Calculated properties

At the optB88-vdW level, Au(Ge) in rhombohedral GeAs₂Te₄ (R3̄m, No. 166) (1 in 4) shows an energy of substitution of 0.30 eV.
According to HSE, the monoclinic CoNi₂Au₃Sn₆(100) surface (C2/m, No. 12) (6.3 Å film) (remark: doubtful) has a DOS within ~0.2 eV of E_F of 0.564 states/eV per atom.
At the HSE level, the rhombohedral BaPd₂Au(112̄0) surface (R3̄m, No. 166) (4.6 Å film) shows a DOS within ~0.2 eV of E_F of 0.454 states/eV per atom.
According to DFT-LDA, I(S) in tetragonal TiS₂ (I4₁/amd, No. 141) (1 in 16) (remark: doubtful: it includes the strain energy of another functional's geometry) has an energy of substitution of 0.05 eV.
At the r²SCAN level, neutral Ga(Ge) in rhombohedral Y₈GaGe₃Te₄ (R3̄m, No. 166) (32-atom cell) shows a DOS within ~0.4 eV of E_F of 0.438 states/eV per atom.
At the N12 level, neutral Liᵢ in monoclinic Ga₆N₃P₂As (Pm, No. 6) (24-atom cell, from the pure elements) (remark: doubtful: it includes the strain energy of another functional's geometry) shows a defect formation enthalpy ΔH_f of 0.54 eV.
According to r²SCAN, Ag(In) in cubic InN (1 in 16) has a M_tot per cell of 2.074 Bohr magnetons and a maximum local spin moment of 0.369 Bohr magnetons.
According to GGA-PBEsol, Pb substituting for As in BaRh2GaAs (I4mm) (1 in 5) has an energy of substitution of 1.69 eV.
At the HSE level, the (10-10) surface of SrNiCu2Ga4 (R-3m) (3.6 Å film) shows a calculated band-gap energy of 0.00 eV.
At the HSE level, S(Se) (site 3 of 4) in triclinic RbSb₂Se₄ (P1̄, No. 2) (1 in 24) shows a calculated widest band gap in the vicinity of the Fermi level of 1.720 eV and a calculated E_LUMO − E_HOMO of 1.720 eV.
At the GGA-PBEsol level, Br(Cl) (6-fold site) in cubic Li₆FeCl₈ (Fm3̄m, No. 225) (6.25% Br) (remark: doubtful: the average over energy may be far from the value at the Fermi level itself, and can even change the other way) shows a DOS within ~0.4 eV of E_F of 0.279 states/eV per atom.
At the r²SCAN level, Se substituting for S in TiS (P63/mmc) (1 in 18) shows a DOS within ~0.4 eV of E_F of 0.621 states/eV per atom.